Simulation summary

Within HISS, In8N5P3 (space group Pm) is found to have an electronic DOS in a window of about ±0.4 eV centered on the Fermi energy of 0.041 states/eV per atom.
A vanadium atom occupying a niobium lattice site in NbMo₂CrN₄ (niobium molybdenum chromium nitride) (space group P3m1) (1 out of 4) was studied in r2SCAN+SOC, where its electronic DOS in a window of about ±0.4 eV centered on the Fermi energy equals 0.508 states/eV per atom.
Within optB88-vdW, TaW2Mo (space group Fm-3m) is found to have an electronic DOS in a window of about ±0.4 eV centered on the Fermi energy of 0.464 states/eV per atom.
The point defect Co_Ta in TaSi₂ (tantalum silicide) (space group P3₂12) (1 out of 9) was studied in PBEsol, where its electronic DOS in a window of about ±0.4 eV centered on the Fermi energy equals 0.327 states/eV per atom.
Ge substituting for Si (site 1 of 2) in Hf2NiSi3 (space group Fmmm) (1 in 18) was studied in r²SCAN, where its electronic DOS in a window of about ±0.4 eV centered on the Fermi energy equals 0.242 states/eV per atom.
The point defect Va_Ta× in TaMoIr₂ intermetallic (space group P4/mmm) (32 atoms/cell) was studied in r2SCAN+SOC, where its electronic DOS in a window of about ±0.4 eV centered on the Fermi energy equals 0.841 states/eV per atom.
Within HSE06, the point defect P_N (site 2 of 8) in W₂Mo₅CrN₈ (tungsten molybdenum chromium nitride) (space group P3m1) (12.5% P substitution) is found to have an electronic DOS in a window of about ±0.4 eV centered on the Fermi energy of 0.297 states/eV per atom.
Rh₆B₂Sn₃Bi₂ (space group P6̄2m) was studied in HSE03, where its electronic DOS in a window of about ±0.4 eV centered on the Fermi energy equals 0.357 states/eV per atom.
The point defect Ge_Pt× in Ba₂Pt₆GaGe (barium platinum gallium germanide) (space group R3̄m) (30 atoms/cell) was studied in HISS, where its electronic DOS in a window of about ±0.4 eV centered on the Fermi energy equals 0.301 states/eV per atom.
HfTiNi4 (space group F-43m) was studied in optB88-vdW, where its electronic DOS in a window of about ±0.4 eV centered on the Fermi energy equals 1.170 states/eV per atom.
AgSbH6 (space group Fm-3m) was studied in PBEsol, where its electronic DOS in a window of about ±0.4 eV centered on the Fermi energy equals 0.133 states/eV per atom.
The point defect Au_Rh× (site 1 of 2) in La₅Rh₂Au intermetallic (space group Fmmm) (32 atoms/cell) was studied in PBEsol, where its electronic DOS in a window of about ±0.4 eV centered on the Fermi energy equals 1.103 states/eV per atom.
Within PBEsol, Li substituting for Au (7-fold site) in Au3Sn2Sb2 (space group C2/m) (1 in 12) is found to have an electronic DOS in a window of about ±0.4 eV centered on the Fermi energy of 0.415 states/eV per atom.
Within PBEsol, the point defect Bi_Si (next to 1 Ir, 4 Ni and 4 Pd) in IrPdNi₂Si₂ (iridium palladium nickel silicide) (space group P4mm) (1 out of 8) is found to have an electronic DOS in a window of about ±0.4 eV centered on the Fermi energy of 0.366 states/eV per atom.
Within optB86b-vdW, a neutral Ga vacancy in AgGa2Al5 (space group C2/m) (32-atom cell) is found to have an electronic DOS in a window of about ±0.4 eV centered on the Fermi energy of 0.368 states/eV per atom.
Within r2SCAN+SOC, the point defect Cu_In× in Pd₂CuIn intermetallic (space group I4/mmm) (32 atoms/cell) is found to have an electronic DOS in a window of about ±0.4 eV centered on the Fermi energy of 0.265 states/eV per atom.
In2TeSe (space group R-3m) was studied in HSEsol, where its electronic DOS in a window of about ±0.4 eV centered on the Fermi energy equals 0.424 states/eV per atom.
A neutral H interstitial in ZrNbN2 (space group P63mc) (32-atom cell) was studied in HSEsol, where its electronic DOS in a window of about ±0.4 eV centered on the Fermi energy equals 0.279 states/eV per atom.
Within optB88-vdW, W₂MoCo₃ intermetallic (space group Pmm2) is found to have an electronic DOS in a window of about ±0.4 eV centered on the Fermi energy of 1.198 states/eV per atom.
SrVCoP₂ (strontium vanadium cobalt phosphide) (space group I4̄m2) was studied in r²SCAN, where its electronic DOS in a window of about ±0.4 eV centered on the Fermi energy equals 0.588 states/eV per atom, its spin polarization ratio near the Fermi energy equals -12.12 % and its max. atomic spin moment ms equals 1.252 μ_B.
Within optPBE-vdW, the point defect Va_Se× in TaPtSe₂Te₂ (space group P3̄m1) (24 atoms/cell) is found to have an electronic DOS in a window of about ±0.4 eV centered on the Fermi energy of 0.492 states/eV per atom.
Within LDA, a neutral Ti vacancy in Ti4As3 (space group I-43d) (28-atom cell) is found to have an electronic DOS in a window of about ±0.4 eV centered on the Fermi energy of 0.781 states/eV per atom.
Mg₆FePd₅In₂ intermetallic (space group C2/m) (long dopant–dopant distance) was studied in PBEsol, where its electronic DOS in a window of about ±0.4 eV centered on the Fermi energy equals 0.503 states/eV per atom, its spin polarization ratio near the Fermi energy equals -32.34 %, its total magnetization of the cell equals 2.817 μ_B, its max. atomic spin moment ms equals 1.931 μ_B and its binding energy Eb of the defect pair (negative for attraction) equals 0.107 eV.
Within PBEsol, the point defect Rhᵢ× in Ca₂RhPd₃Ge₄ (calcium rhodium palladium germanide) (space group P4̄m2) (40 atoms/cell) is found to have an electronic DOS in a window of about ±0.4 eV centered on the Fermi energy of 0.447 states/eV per atom.
Within rSCAN, the point defect Va_Al× in L12 ScAl₃ (32 atoms/cell) is found to have an electronic DOS in a window of about ±0.4 eV centered on the Fermi energy of 0.329 states/eV per atom.
Within PBEsol, the point defect Ru_Ga× in RuPtGa₂ intermetallic (space group P4/mmm) (32 atoms/cell) (remark: doubtful: the average over energy may be far from the value at the Fermi level itself, and can even change the other way) is found to have an electronic DOS in a window of about ±0.4 eV centered on the Fermi energy of 0.465 states/eV per atom.
Within LDA, Fe substituting for Cr in beta-Cr2N (space group P-31m) (16.7% Fe) is found to have an electronic DOS in a window of about ±0.4 eV centered on the Fermi energy of 1.153 states/eV per atom, a spin polarization ratio near the Fermi energy of -4.24 %, a total magnetization of the cell of 1.101 μ_B and a max. atomic spin moment ms of 1.001 μ_B.
Within r²SCAN, the point defect Va_W× (site 2 of 3) in TaW₃Mo₃N₇ (tantalum tungsten molybdenum nitride) (space group Cm) (42 atoms/cell) is found to have an electronic DOS in a window of about ±0.4 eV centered on the Fermi energy of 0.414 states/eV per atom.
The point defect Laᵢ× in La₃Te₂S (space group P3̄m1) (24 atoms/cell) was studied in PBEsol, where its electronic DOS in a window of about ±0.4 eV centered on the Fermi energy equals 0.603 states/eV per atom.
Within r2SCAN+SOC, the point defect Va_Sb× in Ti₅In₂Sb (titanium indium antimonide) (space group I4/mmm) (32 atoms/cell) is found to have an electronic DOS in a window of about ±0.4 eV centered on the Fermi energy of 0.986 states/eV per atom.
Within OFR2, the point defect Au_Rh in ScRhGa₅ intermetallic (space group P4/mmm) (1 out of 4) is found to have an electronic DOS in a window of about ±0.4 eV centered on the Fermi energy of 0.317 states/eV per atom.
The point defect Va_Ti× (next to 2 C and 4 N) in Ti₂NbC₂N (space group I4mm) (30 atoms/cell) was studied in r²SCAN, where its electronic DOS in a window of about ±0.4 eV centered on the Fermi energy equals 0.263 states/eV per atom.